{"formula": "Ag2CuSbTe4", "sg": "I-42m", "case": "uniaxial ε_[100] = +2%, ε⊥ = 0", "xc": "DFT (PBEsol)", "lowest optical phonon at the zone centre (negative if imaginary) [cm⁻¹]": 39.68}